Simulation summary

At the RPBE + transition-state theory with r2SCAN vibrations level, V_Pd-V_Si divacancy in palladium monosilicide (PdSi) (#62) (remark: the same calculation in r2SCAN missed its lab check on diffusion in compounds; a lower path may exist) shows a log10 Dd ∥ a (defect diffusivity in cm²/s, T = 300 °C) of -9.3.
According to PBEsol + transition-state theory with r2SCAN vibrations, substitutional Cu on the Al sublattice paired with a single Al vacancy in Cu₂Al₃ (#164) (remark: the same calculation in r2SCAN missed its lab check on diffusion in compounds; its lowest form is Cu vacancy plus 2 × Cu on Al's site; a lower path may exist) has a log10 of the basal-plane defect diffusion coefficient in cm²/s at 300 °C of -13.6.
At the r2SCAN + transition-state theory with r2SCAN vibrations level, an adsorbed Y atom on Y-terminated YSi(010) (CrB structure) (most stable termination, unreconstructed) (remark: this method missed its lab check on pure metals' adatoms; uses lower magnetic states in which it wasn't relaxed; this ideal face wouldn't be stable in equilibrium) shows a log10 of the defect diffusion coefficient in cm²/s at 300 °C perpendicular to [001] of -13.2, a log10 of the surface mass-transport diffusivity δD (cm³/s) at 100 °C across [001], stoichiometric crystal of -59.3, a log10 of the surface mass-transport diffusivity δD (cm³/s) at 300 °C across [001], stoichiometric crystal of -41.7 and a log10 of the surface mass-transport diffusivity δD (cm³/s) at 400 °C across [001], stoichiometric crystal of -36.8.
According to RPBE + transition-state theory with r2SCAN vibrations, the Ru vacancy on the Al/Ru-terminated (110) surface of Os₂Al₃-type Ru₂Al₃ (without surface reconstruction) (remark: the same calculation in r2SCAN missed its lab check on pure metals' adatoms; this ideal face wouldn't be stable in equilibrium; uses lower magnetic states in which it wasn't relaxed) has a log10 of the single-defect diffusivity in the [1̄10] direction in cm² s⁻¹ at 300 °C of -16.8, a log10 surface mass diffusivity δD [cm³/s], stoichiometric crystal, [1̄10] direction, 100 °C of -39.6, a log10 surface mass diffusivity δD [cm³/s], stoichiometric crystal, [1̄10] direction, 300 °C of -29.4 and a log10 surface mass diffusivity δD [cm³/s], stoichiometric crystal, [1̄10] direction, 400 °C of -26.5.
According to PBEsol + transition-state theory with r2SCAN vibrations, a Re vacancy defect (Vac_Re) in Al₆Re (#63) (remark: the same calculation in r2SCAN missed its lab check on diffusion in compounds; a lower path may exist; may not be converged with the cell's size) has a log10 Dd ∥ a (defect diffusivity in cm²/s, T = 300 °C) of -36.6.
At the RPBE + transition-state theory with r2SCAN vibrations level, an adsorbed Si atom on Si-terminated Ta₂Si(211) (CuAl₂ structure) (surface atoms repositioned to the most stable arrangement identified in the cell of the ideal termination) (remark: the same calculation in r2SCAN missed its lab check on pure metals' adatoms; a lower path may exist; this form of the face wouldn't be stable in equilibrium) shows a log10 of the defect diffusion coefficient in cm²/s at 300 °C perpendicular to [1̄11] of -15.9.
According to r2SCAN + transition-state theory with r2SCAN vibrations, Al vacancy in Pd2Al3 (P-3m1) (remark: this method missed its lab check on diffusion in compounds) has a log10 of the basal-plane defect diffusion coefficient in cm²/s at 300 °C of -11.1.
According to RPBE + transition-state theory with r2SCAN vibrations, Al surface vacancy on CuAl(111̄) (C2/m, Al-terminated) (β = 125° unit cell, top atoms displaced to the lowest-energy structure found in the original surface cell) (remark: the same calculation in r2SCAN missed its lab check on pure metals' adatoms; this form of the face wouldn't be stable in equilibrium; the path runs obliquely to this direction) has a log10 of the defect diffusion coefficient in cm²/s at 300 °C perpendicular to [11̄0] of -8.0.
According to RPBE + transition-state theory with r2SCAN vibrations, the Si vacancy on the Si/Zr-terminated (001) surface of C49 ZrSi₂ (without surface reconstruction) (remark: the same calculation in r2SCAN missed its lab check on pure metals' adatoms; a lower path may exist; this ideal face wouldn't be stable in equilibrium) has a log10 of the defect diffusion coefficient in cm²/s at 300 °C perpendicular to [100] of -20.9, a log10 of the surface mass-transport diffusivity δD (cm³/s) at 100 °C across [100], stoichiometric crystal of -51.2, a log10 of the surface mass-transport diffusivity δD (cm³/s) at 300 °C across [100], stoichiometric crystal of -36.4 and a log10 of the surface mass-transport diffusivity δD (cm³/s) at 400 °C across [100], stoichiometric crystal of -32.2.
At the r2SCAN + transition-state theory with r2SCAN vibrations level, substitutional Ru on the Si sublattice paired with a single Si vacancy in ruthenium monosilicide (RuSi) (#221) (remark: this method missed its lab check on diffusion in compounds; uses lower magnetic states in which it wasn't relaxed) shows a lg D of the migrating defect, D in cm² s⁻¹, 300 °C of -19.1.
At the r2SCAN + transition-state theory with r2SCAN vibrations level, surface V_Al on ZrAl(001) (CrB prototype, Al/Zr termination) (without surface reconstruction) (remark: this method missed its lab check on pure metals' adatoms; may include the magnetism of the slab's underside; this ideal face wouldn't be stable in equilibrium) shows a log10 of the single-defect diffusivity in the [100] direction in cm² s⁻¹ at 300 °C of -10.2, a log10 surface mass diffusivity δD [cm³/s], stoichiometric crystal, [100] direction, 100 °C of -31.9, a log10 surface mass diffusivity δD [cm³/s], stoichiometric crystal, [100] direction, 300 °C of -24.4 and a log10 surface mass diffusivity δD [cm³/s], stoichiometric crystal, [100] direction, 400 °C of -22.3.
According to RPBE + transition-state theory with r2SCAN vibrations, a single Hf adatom on D022-Al₃Hf(112) with Al termination (surface atoms repositioned to the most stable arrangement identified in the cell of the ideal termination) (remark: the same calculation in r2SCAN missed its lab check on pure metals' adatoms; its lowest form is Hf on Al's site plus Al adatom; a lower path may exist; no saddle was resolved above the path's highest minimum; the saddle point is unconfirmed; uses lower magnetic states in which it wasn't relaxed) has a log10 of the single-defect diffusivity in the [111̄] direction in cm² s⁻¹ at 300 °C of -16.3, a log10 surface mass diffusivity δD [cm³/s], stoichiometric crystal, [111̄] direction, 100 °C of -51.2, a log10 surface mass diffusivity δD [cm³/s], stoichiometric crystal, [111̄] direction, 300 °C of -36.5 and a log10 surface mass diffusivity δD [cm³/s], stoichiometric crystal, [111̄] direction, 400 °C of -32.5.
According to RPBE + transition-state theory with r2SCAN vibrations, the Si adatom on Si-terminated fluorite CoSi2(111) (most stable termination, unreconstructed) (remark: the same calculation in r2SCAN missed its lab check on pure metals' adatoms; its lowest form is Si on Co's site plus Co adatom; the vibrations may not be converged with the k-points; this ideal face wouldn't be stable in equilibrium) has a log10 D of the defect itself, not weighted by its concentration, in cm²/s at 300 °C of -8.1.
According to r2SCAN + transition-state theory with r2SCAN vibrations, the Sc vacancy on Al/Sc-terminated C15 Al2Sc(110) (most stable termination, unreconstructed) (remark: this method missed its lab check on pure metals' adatoms; uses lower magnetic states in which it wasn't relaxed; this ideal face wouldn't be stable in equilibrium) has a log10 of the single-defect diffusivity in the [1̄10] direction in cm² s⁻¹ at 300 °C of -11.2, a log10 surface mass diffusivity δD [cm³/s], stoichiometric crystal, [1̄10] direction, 100 °C of -29.5, a log10 surface mass diffusivity δD [cm³/s], stoichiometric crystal, [1̄10] direction, 300 °C of -22.5 and a log10 surface mass diffusivity δD [cm³/s], stoichiometric crystal, [1̄10] direction, 400 °C of -20.6.
According to r2SCAN + transition-state theory with r2SCAN vibrations, V_Al-V_Ca divacancy in Al₂Ca (#227) (remark: this method missed its lab check on diffusion in compounds) has a lg D of the migrating defect, D in cm² s⁻¹, 300 °C of -9.4.
At the PBEsol + transition-state theory with r2SCAN vibrations level, the Ir adatom on Si-terminated MnP-type IrSi(011) (ideal cut, lowest-energy termination) (remark: the same calculation in r2SCAN missed its lab check on pure metals' adatoms; the perfect crystal would probably distort at 0 K; the crystal distorts easily, so it may depend on the cell) shows a log10 of the defect diffusion coefficient in cm²/s at 300 °C perpendicular to [100] of -15.6.